Relaxed structures from a DFT study of these cases:
- an N vacancy with added 2 H near the interface of SiO2 on the polar faces of GaN
- an N vacancy near the interface of SiO2 on the polar faces of GaN

They can include metastable forms and reference structures, such as a clean host or a free molecule. Learned potentials proposed many of the starting structures, and made any amorphous part.

A periodic cell (Ga79H8N74O73Si33, charge -3), relaxed in r2SCAN:
267
Lattice="11.4786 0 0 -0.4415 11.4701 0 0.483 -0.349 25.1699" pbc="T T T"
N 2.294 8.901 0.402
N 8.461 7.259 0.487
N 4.598 11.169 0.563
N 9.381 4.235 0.667
N 6.256 4.933 0.711
N 3.226 5.782 0.684
N 0.116 6.527 0.691
N 5.413 8.068 0.654
N 1.89 0.518 0.829
N 1.016 3.523 0.824
N 10.712 9.62 0.795
N 7.724 10.411 0.8
N 10.318 1.247 0.877
N 7.204 1.984 0.864
N 4.12 2.779 0.941
Ga 1.883 7.11 1.249
Ga 10.259 7.791 1.245
Ga 4.071 9.405 1.197
Ga 3.727 0.939 1.34
Ga 8.019 5.487 1.262
Ga 7.201 8.605 1.313
Ga 1.029 10.145 1.315
Ga 6.761 0.173 1.363
Ga 8.98 2.489 1.432
Ga 2.769 4.049 1.43
Ga 11.122 4.787 1.355
Ga 5.003 6.253 1.353
Ga 0.566 1.763 1.494
Ga 5.889 3.244 1.518
Ga 9.457 10.946 1.471
N 8.07 5.553 3.237
N 1.91 7.098 3.211
N 10.261 7.833 3.216
N 4.093 9.379 3.177
N 6.758 0.19 3.308
N 3.693 0.952 3.304
N 11.151 4.773 3.297
N 4.999 6.303 3.281
N 7.195 8.598 3.25
N 1.029 10.13 3.256
N 0.589 1.738 3.4
N 8.96 2.5 3.371
N 5.885 3.256 3.421
N 2.776 4.032 3.352
N 9.425 10.911 3.379
Ga 3.229 5.828 3.945
Ga 0.135 6.575 3.889
Ga 8.517 7.321 3.929
Ga 5.408 8.103 3.893
Ga 2.355 8.867 3.912
Ga 10.746 9.603 3.935
Ga 7.642 10.387 3.944
Ga 1.926 0.44 3.957
Ga 10.295 1.23 4.024
Ga 7.202 1.962 4.019
Ga 4.104 2.738 4.003
Ga 1.008 3.532 4.003
Ga 9.383 4.301 3.979
Ga 6.333 5.059 3.997
Ga 4.556 11.136 3.95
N 0.155 6.567 5.832
N 5.414 8.099 5.838
N 1.92 0.447 5.89
N 7.196 1.977 5.944
N 4.118 2.752 5.937
N 1.015 3.515 5.924
N 9.386 4.31 5.92
N 6.343 5.07 5.936
N 3.253 5.818 5.876
N 8.517 7.353 5.882
N 2.361 8.872 5.851
N 10.757 9.627 5.866
N 7.645 10.404 5.877
N 4.569 11.144 5.896
N 10.298 1.224 5.954
Ga 2.784 4.046 6.548
Ga 11.167 4.799 6.547
Ga 1.922 7.088 6.512
Ga 10.309 7.844 6.514
Ga 7.166 8.633 6.474
Ga 1.041 10.137 6.546
Ga 9.417 10.88 6.547
Ga 6.773 0.188 6.592
Ga 3.681 0.949 6.556
Ga 0.607 1.718 6.573
Ga 8.96 2.513 6.568
Ga 5.895 3.285 6.594
Ga 8.09 5.599 6.645
Ga 5.006 6.329 6.592
Ga 4.116 9.364 6.563
N 1.989 7.082 8.43
N 10.414 7.846 8.406
N 7.026 8.71 8.417
N 6.799 0.173 8.533
N 3.689 0.954 8.486
N 0.615 1.703 8.52
N 8.95 2.492 8.488
N 5.905 3.294 8.533
N 2.769 4.046 8.468
N 11.169 4.779 8.476
N 5.03 6.315 8.541
N 4.112 9.373 8.497
N 1.069 10.157 8.482
N 9.43 10.859 8.481
N 8.105 5.608 8.602
H 7.594 7.892 8.623
Ga 10.277 1.203 9.075
Ga 4.099 2.77 9.078
Ga 1.018 3.519 9.136
Ga 0.26 6.564 9.073
Ga 10.802 9.616 9.14
Ga 1.958 0.431 9.2
Ga 7.194 1.974 9.191
Ga 9.402 4.24 9.2
Ga 3.26 5.803 9.184
Ga 2.362 8.857 9.172
Ga 7.695 10.361 9.236
Ga 4.569 11.147 9.166
Ga 6.33 5.063 9.326
Ga 5.356 8.095 9.29
Ga 9.046 7.066 9.623
N 10.243 1.239 10.977
N 4.012 2.777 10.953
N 0.204 6.559 10.972
N 7.176 1.943 11.135
N 0.945 3.494 11.09
N 9.321 4.324 11.108
N 3.2 5.783 11.093
N 2.367 8.835 11.073
N 10.857 9.655 11.072
N 4.57 11.165 11.091
N 5.392 8.064 11.229
N 7.749 10.235 11.167
N 1.966 0.451 11.268
N 6.193 4.96 11.322
Ga 0.521 1.682 11.503
Ga 10.371 7.846 11.618
Ga 6.819 0.089 11.716
Ga 3.802 1.044 11.735
Ga 5.75 3.118 11.738
Ga 11.109 4.84 11.665
Ga 9.516 10.893 11.711
Ga 8.93 2.522 11.786
Ga 2.726 4.023 11.77
Ga 1.903 7.063 11.811
Ga 4.088 9.391 11.922
Ga 1.114 10.069 11.877
Ga 4.867 6.3 11.957
Ga 7.868 5.763 12.051
Ga 7.187 8.307 12.096
H 9.835 7.786 13.053
O 4.871 2.057 13.22
O 10.721 -0.034 13.326
H 2.674 3.939 13.293
H 1.756 6.943 13.322
O 6.659 -0.025 13.495
O 9.024 1.986 13.529
O 11.126 5.147 13.45
O 8.425 5.003 13.609
O 1.35 9.688 13.652
O 4.721 6.31 13.819
O 7.266 8.999 13.799
Si 9.761 0.801 14.345
Si 9.821 5.226 14.365
Si 6.952 10.417 14.482
Si 4.925 2.412 14.811
O 6.088 3.559 14.929
Si 2.297 9.455 14.912
O 3.138 8.071 15.031
O 3.367 10.685 15
O 8.306 11.18 15.022
Si 3.872 6.635 15.149
O 9.739 6.628 15.249
O 3.471 2.936 15.289
O 2.717 5.482 15.395
O 10.651 1.496 15.532
O 9.939 4.084 15.497
O 5.921 10.234 15.748
O 5.303 1.194 15.799
O 0.937 3.41 15.871
Si 2.446 3.989 15.956
Si 4.574 11.08 15.997
Si 10.879 2.975 16.147
O 7.427 5.702 16.061
Si 6.822 4.185 16.226
O 1.428 9.508 16.28
Si 8.623 6.785 16.39
O 4.77 6.686 16.563
O 8.239 8.364 16.616
O 7.859 3.112 16.853
O 10.425 9.885 16.916
O 5.651 4.354 17.35
O 2.731 4.024 17.534
Si 8.944 9.546 17.48
Si 0.436 9.593 17.504
O 4.068 10.792 17.514
O 10.355 2.96 17.716
O 7.975 10.824 17.751
Si 5.29 5.849 17.867
O 9.169 6.342 17.864
Si 8.787 3.015 18.182
O 0.475 8.196 18.361
O 0.896 10.811 18.503
O 6.634 6.345 18.695
Si 2.757 4.822 18.91
Si 4.747 -0.199 19.028
O 8.439 1.674 19.005
O 4.101 5.735 18.97
O 9.288 9.063 19.005
Si 7.89 0.162 19.066
O 1.465 5.785 19.079
Si 8.17 5.874 19.052
O 6.302 0.16 19.2
O 8.383 4.263 19.16
O 3.916 1.173 19.284
Si 0.98 7.246 19.569
Si 1.105 -0.187 20.04
O 2.768 3.637 19.998
O 3.875 10.052 20.025
Si 3.051 2.085 20.313
O 2.265 7.941 20.264
Si 9.375 10.002 20.328
O 1.6 1.324 20.361
O 8.026 10.882 20.396
O 10.572 11.093 20.359
O 8.621 6.553 20.45
O 11.254 6.998 20.647
Si 2.762 9.321 20.946
O 1.486 10.313 21.038
Si 9.798 7.286 21.283
O 9.578 8.882 21.457
O 3.932 2.209 21.66
O 5.34 0.063 22.308
O 3.206 8.945 22.465
Si 4.83 1.501 22.784
O 9.669 6.735 22.825
O 5.743 8.992 23.357
O 6.054 2.269 23.526
O 4.918 4.494 23.477
O 11.078 4.607 23.506
O 2.332 5.106 23.519
O 1.082 7.698 23.499
O 9.79 2.263 23.575
O 8.363 4.423 23.585
O 6.989 6.606 23.628
O 7.793 -0.215 23.749
O 1.131 1.24 23.7
O 4.298 6.939 23.762
Si 2.256 8.745 23.784
O 8.351 8.68 23.776
O 1.629 10.255 23.848
Ga 5.605 10.729 23.756
O 9.919 10.704 23.776
O 3.705 1.07 23.935
Ga 6.606 4.035 23.949
Ga 0.755 5.935 23.913
Si 8.54 7.096 23.927
Si 9.795 3.8 24.018
Ga 10.867 0.94 24.088
Si 3.783 5.421 24.065
Si 5.746 7.599 24.06
Si 2.312 0.327 24.249
Si 8.456 10.214 24.206
H 11.144 9.385 24.948
H 7.662 1.609 25.009
H 1.508 3.12 24.972
H 4.68 2.458 25.097

A periodic cell (Ga79H8N74O73Si33, net moment 1 μB), relaxed in r2SCAN:
267
Lattice="11.4786 0 0 -0.4415 11.4701 0 0.483 -0.349 25.1699" pbc="T T T"
N 2.288 8.869 0.429
N 8.449 7.225 0.494
N 4.584 11.132 0.588
N 9.366 4.202 0.687
N 6.237 4.902 0.735
N 3.212 5.753 0.704
N 0.106 6.499 0.704
N 5.399 8.031 0.674
N 1.875 0.484 0.846
N 1 3.49 0.837
N 10.698 9.586 0.814
N 7.709 10.371 0.821
N 10.302 1.212 0.893
N 7.184 1.945 0.884
N 4.098 2.747 0.959
Ga 1.869 7.081 1.249
Ga 10.242 7.757 1.236
Ga 4.062 9.369 1.205
Ga 3.71 0.905 1.334
Ga 11.109 4.757 1.344
Ga 8.002 5.455 1.253
Ga 7.187 8.568 1.31
Ga 1.016 10.112 1.311
Ga 6.747 0.132 1.367
Ga 8.963 2.452 1.425
Ga 2.751 4.019 1.43
Ga 4.985 6.223 1.36
Ga 0.55 1.728 1.491
Ga 5.869 3.207 1.516
Ga 9.439 10.912 1.473
N 8.046 5.518 3.245
N 1.891 7.068 3.23
N 10.241 7.8 3.227
N 4.08 9.34 3.208
N 6.739 0.144 3.33
N 3.672 0.914 3.318
N 11.133 4.742 3.3
N 4.973 6.277 3.302
N 7.176 8.559 3.264
N 1.015 10.094 3.269
N 0.569 1.702 3.41
N 8.936 2.461 3.378
N 5.858 3.213 3.43
N 2.754 4.001 3.364
N 9.4 10.872 3.396
Ga 1.904 0.404 3.946
Ga 9.364 4.262 3.949
Ga 3.204 5.795 3.942
Ga 0.114 6.54 3.873
Ga 8.495 7.285 3.916
Ga 5.4 8.07 3.909
Ga 2.338 8.833 3.917
Ga 10.73 9.572 3.918
Ga 4.534 11.101 3.95
Ga 10.273 1.194 4.01
Ga 7.178 1.92 4.004
Ga 4.074 2.702 3.993
Ga 0.985 3.499 3.99
Ga 6.302 5.019 3.969
Ga 7.621 10.34 3.952
N 0.13 6.534 5.837
N 1.892 0.413 5.897
N 7.162 1.933 5.944
N 4.072 2.715 5.945
N 0.981 3.487 5.923
N 9.362 4.267 5.902
N 6.29 5.022 5.92
N 3.218 5.786 5.892
N 8.501 7.303 5.883
N 5.412 8.065 5.886
N 2.343 8.84 5.881
N 10.74 9.6 5.865
N 7.619 10.346 5.909
N 4.539 11.108 5.919
N 10.268 1.188 5.956
Ga 3.646 0.914 6.545
Ga 0.58 1.69 6.547
Ga 8.927 2.478 6.534
Ga 2.74 4.014 6.544
Ga 11.136 4.763 6.529
Ga 1.888 7.052 6.507
Ga 10.295 7.819 6.465
Ga 7.172 8.571 6.54
Ga 1.016 10.11 6.537
Ga 9.394 10.845 6.527
Ga 6.747 0.146 6.574
Ga 5.85 3.236 6.557
Ga 8.042 5.529 6.562
Ga 4.971 6.289 6.573
Ga 4.102 9.329 6.566
N 1.899 7.052 8.445
N 10.324 7.846 8.389
N 6.761 0.145 8.544
N 3.645 0.921 8.498
N 0.585 1.678 8.501
N 8.905 2.488 8.464
N 5.844 3.248 8.511
N 2.709 4.025 8.481
N 11.121 4.752 8.477
N 8.021 5.543 8.534
N 4.974 6.282 8.547
N 7.183 8.568 8.516
N 4.12 9.327 8.545
N 1.032 10.128 8.501
N 9.397 10.838 8.48
Ga 10.244 1.199 9.008
Ga 8.577 7.328 9.024
Ga 7.161 1.962 9.145
Ga 4.04 2.748 9.057
Ga 9.351 4.258 9.136
Ga 0.129 6.549 9.056
Ga 2.314 8.811 9.12
Ga 10.757 9.601 9.129
Ga 4.536 11.146 9.131
Ga 1.903 0.422 9.203
Ga 0.958 3.475 9.155
Ga 6.264 5.005 9.249
Ga 3.189 5.784 9.18
Ga 5.449 8.037 9.208
Ga 7.659 10.33 9.194
H 8.941 7.491 10.595
N 10.184 1.22 10.891
N 3.959 2.77 10.938
N 0.124 6.551 10.955
N 7.117 1.952 11.102
N 0.872 3.427 11.13
N 9.286 4.278 11.065
N 3.16 5.774 11.104
N 2.316 8.809 11.065
N 10.82 9.636 11.111
N 4.517 11.158 11.127
N 5.402 8.054 11.236
N 7.713 10.282 11.173
N 1.922 0.441 11.264
N 6.161 4.94 11.282
Ga 4.053 9.355 11.466
Ga 6.782 0.154 11.732
Ga 3.724 1.067 11.743
Ga 0.414 1.596 11.658
Ga 8.905 2.454 11.702
Ga 5.678 3.096 11.729
Ga 11.078 4.808 11.651
Ga 10.371 7.829 11.707
Ga 9.513 10.934 11.669
Ga 2.658 3.996 11.778
Ga 1.836 7.015 11.816
Ga 1.088 10.089 11.891
Ga 7.904 5.329 11.97
Ga 4.839 6.256 11.968
H 7.723 7.056 12.109
Ga 7.073 8.627 12.088
O 10.95 0.287 13.169
O 4.854 2.057 13.209
H 2.653 3.918 13.299
H 1.679 7.006 13.327
O 11.073 5.257 13.396
O 6.665 -0.025 13.497
O 9.035 2.045 13.468
O 8.399 5.011 13.64
O 1.489 9.778 13.628
O 4.782 6.308 13.796
O 7.209 9.005 13.837
Si 9.87 0.925 14.274
Si 9.809 5.297 14.37
Si 7.026 10.474 14.496
Si 4.933 2.459 14.812
O 8.498 11.152 14.779
O 6.102 3.602 14.882
O 3.218 8.095 14.873
Si 2.398 9.492 14.917
O 3.538 10.661 14.941
Si 3.921 6.657 15.128
O 9.708 6.723 15.18
O 3.477 2.986 15.262
O 2.75 5.526 15.35
O 10.678 1.592 15.5
O 9.976 4.167 15.489
O 5.323 1.251 15.796
O 6.078 10.379 15.814
O 0.96 3.485 15.854
Si 2.473 4.047 15.957
O 7.437 5.766 16.015
Si 4.658 11.133 16.02
Si 10.908 3.062 16.16
Si 6.836 4.245 16.19
O 1.547 9.524 16.277
Si 8.623 6.855 16.371
O 4.794 6.753 16.531
O 8.279 8.441 16.602
O 7.882 3.177 16.806
O 10.532 9.855 16.865
O 5.655 4.417 17.296
O 2.762 4.09 17.522
Si 0.528 9.576 17.503
Si 9.053 9.58 17.476
O 4.088 10.813 17.495
O 10.366 3.019 17.704
O 8.142 10.906 17.7
Si 5.314 5.909 17.845
O 9.19 6.386 17.823
Si 8.789 3.072 18.16
O 0.56 8.165 18.322
O 0.961 10.789 18.509
O 6.664 6.409 18.645
Si 2.81 4.853 18.923
O 4.131 5.802 18.944
Si 4.815 -0.219 19.029
Si 7.971 0.191 19.02
O 8.434 1.73 18.968
Si 8.191 5.929 19.025
O 9.389 9.103 18.996
O 6.384 0.095 19.113
O 8.384 4.318 19.127
O 1.502 5.779 19.139
O 4.018 1.164 19.32
Si 1.016 7.254 19.587
Si 1.178 -0.163 20.038
O 2.895 3.648 19.977
O 3.951 10.022 20.015
O 1.654 1.364 20.297
Si 3.12 2.091 20.309
O 2.28 7.973 20.288
Si 9.443 10.034 20.332
O 8.636 6.603 20.421
O 8.104 10.93 20.357
O 10.655 11.104 20.386
O 11.265 7.038 20.64
Si 2.821 9.34 20.958
O 1.592 10.389 21.055
Si 9.808 7.314 21.279
O 9.582 8.909 21.467
O 3.931 2.203 21.7
O 5.35 0.049 22.312
O 3.23 8.95 22.488
Si 4.828 1.477 22.808
O 9.662 6.726 22.811
O 5.737 8.965 23.387
O 4.913 4.473 23.495
O 11.064 4.582 23.532
O 2.321 5.056 23.545
O 1.1 7.659 23.505
O 6.041 2.24 23.578
O 9.767 2.233 23.604
O 8.355 4.417 23.618
O 6.974 6.572 23.642
O 1.121 1.21 23.723
O 7.784 -0.238 23.784
O 4.276 6.916 23.786
O 8.336 8.646 23.793
Si 2.264 8.715 23.786
Ga 5.597 10.704 23.757
O 9.912 10.667 23.809
Ga 0.752 5.905 23.91
Si 8.53 7.059 23.918
O 1.606 10.21 23.878
O 3.705 1.013 23.956
Si 9.783 3.772 24.031
Ga 6.597 4.011 23.955
Ga 10.854 0.907 24.088
Si 3.771 5.391 24.075
Si 5.732 7.566 24.071
Si 8.444 10.179 24.218
Si 2.301 0.287 24.256
H 7.636 1.567 25.028
H 1.496 3.086 24.983
H 11.13 9.359 24.967
H 4.664 2.427 25.114

A periodic cell (Ga79H8N74O73Si33, charge +3), relaxed in r2SCAN:
267
Lattice="11.4786 0 0 -0.4415 11.4701 0 0.483 -0.349 25.1699" pbc="T T T"
N 2.299 8.88 0.444
N 8.457 7.233 0.528
N 4.594 11.148 0.597
N 9.38 4.217 0.72
N 3.223 5.771 0.727
N 0.116 6.513 0.731
N 5.412 8.05 0.691
N 6.249 4.92 0.76
N 10.709 9.594 0.838
N 1.887 0.494 0.862
N 10.316 1.222 0.915
N 7.196 1.962 0.901
N 1.013 3.506 0.858
N 7.722 10.386 0.853
N 4.112 2.764 0.977
Ga 10.252 7.767 1.245
Ga 4.072 9.386 1.198
Ga 3.723 0.92 1.323
Ga 8.014 5.465 1.266
Ga 1.881 7.097 1.254
Ga 7.198 8.582 1.317
Ga 1.03 10.123 1.311
Ga 6.756 0.148 1.362
Ga 8.977 2.463 1.427
Ga 2.765 4.037 1.436
Ga 11.123 4.772 1.356
Ga 4.998 6.242 1.364
Ga 0.565 1.742 1.492
Ga 5.883 3.224 1.523
Ga 9.456 10.925 1.484
N 4.096 9.356 3.222
N 6.755 0.163 3.344
N 3.688 0.932 3.329
N 11.152 4.76 3.334
N 8.065 5.534 3.282
N 4.991 6.296 3.322
N 1.904 7.084 3.256
N 10.255 7.813 3.262
N 7.195 8.572 3.293
N 1.028 10.107 3.29
N 0.588 1.722 3.427
N 8.954 2.475 3.397
N 5.877 3.232 3.449
N 2.772 4.021 3.384
N 9.422 10.885 3.424
Ga 1.922 0.421 3.934
Ga 9.382 4.272 3.948
Ga 3.222 5.816 3.938
Ga 0.131 6.559 3.879
Ga 8.512 7.3 3.925
Ga 5.413 8.089 3.901
Ga 2.357 8.85 3.913
Ga 10.748 9.583 3.923
Ga 7.636 10.36 3.94
Ga 4.548 11.118 3.937
Ga 10.294 1.212 4.001
Ga 7.195 1.937 3.998
Ga 4.092 2.718 3.98
Ga 1.007 3.515 3.989
Ga 6.316 5.037 3.967
N 1.912 0.429 5.908
N 1.011 3.507 5.947
N 9.386 4.273 5.931
N 6.31 5.043 5.947
N 3.245 5.814 5.91
N 0.146 6.556 5.884
N 8.521 7.316 5.948
N 5.429 8.088 5.904
N 2.363 8.855 5.901
N 10.757 9.606 5.904
N 7.638 10.368 5.92
N 4.555 11.125 5.928
N 10.296 1.206 5.971
N 7.186 1.956 5.96
N 4.098 2.737 5.952
Ga 6.76 0.169 6.55
Ga 3.669 0.939 6.519
Ga 0.605 1.707 6.53
Ga 8.951 2.48 6.529
Ga 5.871 3.253 6.543
Ga 2.779 4.039 6.522
Ga 11.159 4.776 6.512
Ga 8.063 5.522 6.544
Ga 1.916 7.072 6.506
Ga 10.316 7.834 6.481
Ga 7.177 8.606 6.516
Ga 1.041 10.127 6.518
Ga 9.412 10.869 6.505
Ga 4.996 6.317 6.568
Ga 4.119 9.351 6.557
N 6.777 0.172 8.532
N 3.672 0.957 8.491
N 0.621 1.702 8.523
N 8.937 2.481 8.491
N 5.875 3.276 8.526
N 2.766 4.067 8.479
N 11.147 4.763 8.494
N 1.922 7.072 8.473
N 10.32 7.851 8.51
N 7.198 8.605 8.545
N 1.051 10.141 8.508
N 9.417 10.868 8.477
N 8.063 5.528 8.599
N 5.02 6.322 8.577
N 4.138 9.347 8.567
Ga 8.536 7.331 8.879
Ga 10.285 1.204 9.008
Ga 4.074 2.773 9.047
Ga 0.18 6.533 9.04
Ga 7.174 1.974 9.123
Ga 1.028 3.514 9.083
Ga 9.402 4.227 9.129
Ga 2.337 8.836 9.122
Ga 10.774 9.668 9.099
Ga 4.554 11.174 9.098
Ga 1.95 0.428 9.154
Ga 6.282 5.025 9.235
Ga 3.239 5.819 9.18
Ga 5.469 8.079 9.229
Ga 7.676 10.384 9.173
N 10.303 1.187 10.929
N 4.003 2.812 10.948
H 8.761 7.446 10.945
N 0.126 6.543 11
N 7.141 1.997 11.107
N 0.977 3.505 11.089
N 9.405 4.155 11.118
N 3.233 5.838 11.117
N 2.322 8.841 11.08
N 10.8 9.616 11.122
N 7.722 10.418 11.126
N 4.519 11.209 11.084
N 1.956 0.439 11.272
N 6.24 5.001 11.343
Ga 10.316 7.835 11.305
N 5.46 8.125 11.301
Ga 0.554 1.689 11.447
Ga 4.052 9.419 11.474
Ga 11.158 4.791 11.609
Ga 6.75 0.234 11.719
Ga 3.745 1.092 11.733
Ga 8.967 2.328 11.69
Ga 5.706 3.123 11.749
Ga 9.503 10.918 11.722
Ga 2.752 4.062 11.768
Ga 1.895 7.069 11.833
Ga 8.003 5.123 11.913
Ga 1.071 10.095 11.927
Ga 4.896 6.337 12.024
Ga 6.872 9.061 12.219
O 4.921 1.997 13.195
O 8.851 5.941 13.242
O 10.658 -0.049 13.338
H 2.657 3.978 13.293
H 1.722 6.997 13.337
O 6.095 10.726 13.267
O 8.846 1.888 13.438
O 11.333 5.301 13.498
O 1.404 9.724 13.647
O 4.806 6.354 13.834
O 7.548 8.82 13.887
H 0.551 4.863 14.032
Si 9.685 0.808 14.326
Si 9.899 5.511 14.389
Si 6.989 10.207 14.587
Si 4.959 2.422 14.808
O 6.133 3.583 14.816
O 3.172 8.103 14.888
Si 2.317 9.487 14.949
O 3.42 10.692 14.961
O 8.172 11.236 14.967
O 9.83 4.073 15.077
Si 3.914 6.688 15.156
O 3.494 2.951 15.267
O 2.771 5.506 15.334
O 10.588 1.593 15.422
O 9.948 6.719 15.434
O 0.865 3.614 15.571
O 5.409 1.163 15.7
O 5.899 10.133 15.764
Si 2.444 4.022 15.916
O 7.571 5.721 15.865
Si 10.814 3.101 15.967
Si 4.59 11.076 16.023
Si 6.848 4.252 16.14
O 1.468 9.505 16.297
O 4.797 6.795 16.537
Si 8.661 6.839 16.452
O 8.26 8.406 16.614
O 7.865 3.175 16.763
O 10.463 9.874 16.89
O 5.633 4.449 17.184
O 10.332 3.213 17.512
O 2.542 4.016 17.494
Si 0.46 9.585 17.539
Si 9 9.566 17.52
O 4.072 10.849 17.516
O 8.014 10.833 17.703
Si 5.267 5.898 17.836
O 9.14 6.345 17.9
Si 8.79 3.084 18.109
O 0.488 8.168 18.337
O 0.903 10.803 18.525
O 6.619 6.352 18.646
O 8.556 1.691 18.857
Si 2.695 4.809 18.897
O 4.044 5.719 18.858
Si 7.944 0.202 19.018
O 9.337 9.088 19.028
Si 4.795 -0.186 19.063
O 6.353 0.214 19.125
O 8.336 4.266 19.126
O 1.429 5.78 19.123
Si 8.135 5.88 19.095
O 3.952 1.166 19.339
Si 0.972 7.26 19.598
O 2.817 3.627 19.96
O 3.955 10.025 20.017
Si 1.141 -0.177 20.073
O 1.601 1.351 20.349
Si 3.064 2.084 20.346
O 2.264 7.968 20.258
Si 9.391 10.026 20.368
O 8.068 10.95 20.356
O 10.622 11.067 20.429
O 8.589 6.551 20.478
O 11.224 7.055 20.656
Si 2.815 9.327 20.949
O 1.583 10.369 21.053
Si 9.769 7.303 21.312
O 9.49 8.89 21.492
O 3.904 2.226 21.716
O 5.346 0.078 22.309
O 3.227 8.93 22.474
Si 4.823 1.505 22.816
O 9.664 6.726 22.846
O 5.735 8.981 23.397
O 4.922 4.493 23.515
O 1.098 7.671 23.53
O 9.759 2.239 23.647
O 6.043 2.26 23.586
O 11.079 4.584 23.562
O 2.327 5.066 23.573
O 1.127 1.219 23.744
O 8.368 4.441 23.657
O 6.973 6.577 23.664
Ga 5.606 10.725 23.742
O 7.793 -0.229 23.81
O 4.276 6.936 23.811
O 8.331 8.645 23.844
Si 2.274 8.718 23.785
O 9.921 10.667 23.835
Ga 0.758 5.916 23.923
Si 8.529 7.056 23.949
O 1.635 10.22 23.888
O 3.716 1.033 23.979
Ga 6.607 4.028 23.962
Ga 10.86 0.912 24.096
Si 9.793 3.782 24.056
Si 3.778 5.407 24.091
Si 5.738 7.583 24.081
Si 8.451 10.184 24.241
Si 2.313 0.299 24.265
H 7.651 1.589 25.043
H 1.507 3.108 25.003
H 11.136 9.364 24.99
H 4.682 2.45 25.131
